Simulation summary

1. H-passivated 4H-SiC(0001) with one H atom per top-layer Si, MoO2Cl2 adsorbed, 0.98 nm² cell: transition-state theory on optB88-vdW//r2SCAN+rVV10 (remark: not checked against measurements; on the hexagonally stacked one of this polytype's two terraces) lg(k_des/s⁻¹), molecular desorption, T = 150 °C 12.9
2. dried amorphous SiO2 surface exposing strained Si sites (free OH density 1.4 nm⁻²), reaction B2H6 → B2H5* + H* (in which further bonds part too, opening one of the surface's Si-O bonds), 1.45 nm² cell: r2SCAN+rVV10 (remark: one patch of a glass that a learned potential made; other bonds change too; the slab has a lower form) B–O bond length of the newly formed bond in the product 1.38 Å, H–Si bond length of the newly formed bond in the product 1.45 Å